Simulation summary

1. GaSb3Se4Te2 (space group R3m): BEEF-vdW volume 30.1 A^3/atom